Crystal, System, Functional, Remark, Alloy formation energy referenced to the corresponding Bi2Te3 and Bi2S3 sheets [meV atom⁻¹]
Bi4S3Te3, two-dimensional crystal, LAK, doubtful: it includes the strain energy of another functional's geometry, 43.97
Bi4S5Te, two-dimensional crystal, PBE+D3(BJ), doubtful: it includes the strain energy of another functional's geometry, 47.65